Computed values

Calculations on the neutral Na vacancy (site 1 of 4) in Na4SiO4 (sodium orthosilicate) (space group P-1, triclinic) (cell size N_atoms = 36) with PBEsol yield a calculated maximum gap around the Fermi energy of 3.383 eV and a calculated occupied-unoccupied gap of 0.000 eV.